Simulation summary

[LDA] ZrSeTe, 2D sheet: workfunction = 5.16 eV